Computed values

Ni3Ge on H-terminated diamond(110)
functional: DFT-r2SCAN
interface energy: 0.71 J m-2